Calculated properties

Crystal & Space group & Functional & Electron work function [eV] \\
\hline
ScHfOs2 (110) surface & Fm-3m & r²SCAN & 4.3 \\